First-principles data

compound; system; method; remark; result
bond scission in adsorbed CHCCHC to give 2 CHC* on Ru(10-15); -; optB88-vdW//rev-vdW-DF2; not checked against measurements; ΔE of reaction with adsorbates at infinite separation -0.98 eV
amorphous TiO2 with 4.1×10¹⁴ OH/cm²; reaction Hf(OiPr)4 → Hf(OiPr)3* + OiPr* (Hf(OiPr)4 = tetraisopropoxohafnium), 1.46 nm² cell; HSE06-D3(BJ)//r2SCAN+rVV10; "not checked against measurements; one patch of a glass that a learned potential made"; E(adsorbed products) − E(separated reactants) -2.56 eV